First-principles data

- Ag2 Li1 Sn1 (space group P4₂/mmc): DFT-PBEsol ΔE_f -0.2 eV/atom